- BaLa2ZnO5 (1 1 2) (I4/mcm): band alignment (HSE06, as a correction to r²SCAN) (remark: about 1.0 eV more on a face of like energy) barrier for electrons from GaN by HSE06 2.36 eV